r2SCAN+rVV10 gives a (0001)-oriented trigonal Ge$_{2}$Se$_{3}$ surface in P$\bar{3}$m1, #164 a surface energy γ of 0.19 J/m2.
r2SCAN predicts that a (21$\bar{3}$4)-oriented rhombohedral Y$_{3}$CoO$_{6}$ surface in R$\bar{3}$, #148 (NM calculation) has a surface energy γ of 1.37 J/m2.
r2SCAN+rVV10 gives a (001)-oriented monoclinic Dy$_{4}$MgS$_{7}$ surface in Cm, #8 a surface energy γ of 0.94 J/m2.
r2SCAN gives a (001)-oriented monoclinic Rb$_{2}$Sb$_{4}$S$_{7}$ surface in P2$_{1}$/c, #14 a surface energy γ of 0.16 J/m2.
r2SCAN predicts that the (001) surface of Bi2WO6 in C2/m has a surface energy γ of 0.59 J/m2.
r2SCAN gives a (101)-oriented orthorhombic SrCaTl surface in Pnma, #62 a surface energy γ of 0.56 J/m2.
r2SCAN gives a (331)-oriented cubic YPb$_{3}$ surface in Pm$\bar{3}$m, #221 a surface energy γ of 0.48 J/m2.
r2SCAN+rVV10 predicts that a (101)-oriented orthorhombic CaAu surface in Cmcm, #63 has a surface energy γ of 0.85 J/m2.
r2SCAN+rVV10 predicts that a (001)-oriented tetragonal In$_{3}$Se$_{4}$ surface in I$\bar{4}$2m, #121 has a surface energy γ of 0.21 J/m2.
r2SCAN+rVV10 predicts that a (103)-oriented tetragonal CsCd$_{4}$P$_{3}$ surface in P4/mmm, #123 has a surface energy γ of 0.47 J/m2.
r2SCAN predicts that a (20$\bar{1}$)-oriented monoclinic SrTi$_{2}$O$_{5}$ surface in C2, #5 has a surface energy γ of 1.02 J/m2.
r2SCAN predicts that a (010)-oriented orthorhombic Co$_{7}$Ni$_{2}$ surface in Cmcm, #63 has a surface energy γ of 2.42 J/m2.
r2SCAN+U+rVV10 predicts that the (110) surface of Cu2CdO4 in I41/a (remark: may be polar) has a surface energy γ of 1.72 J/m2.
r2SCAN+rVV10 gives a (111)-oriented tetragonal Zr$_{3}$In surface in P4/mmm, #123 a surface energy γ of 1.84 J/m2.
r2SCAN+rVV10 gives a (101)-oriented tetragonal Zn$_{2}$GeSe$_{4}$ surface in I$\bar{4}$, #82 (remark: may be polar) a surface energy γ of 0.77 J/m2.
r2SCAN+rVV10 gives a (11$\bar{2}$)-oriented monoclinic Ba$_{2}$GeTe$_{2}$Se$_{2}$ surface in P2$_{1}$/m, #11 a surface energy γ of 0.41 J/m2.